Within r2SCANh, triclinic Al₂BeMgLi₄Na₂S₈ [P1, #1] (no spin) is found to have a theoretical minimum direct band gap of 5.20 eV and a ρ_calc of 1.91 g/cc. tetragonal CuAcOSe [P4/nmm, #129] was studied in r2SCANh, where its theoretical minimum direct band gap equals 2.43 eV, its ρ_calc equals 8.23 g/cc and its E_compound − E_competing phases equals -64 meV atom⁻¹. orthorhombic OsAsP [Pmn2₁, #31] was studied in HSE06 hybrid DFT, where its theoretical minimum direct band gap equals 1.74 eV. Within HSE06 hybrid DFT, Cr3TeBr6F [P3m1] is found to have a theoretical minimum direct band gap of 2.38 eV.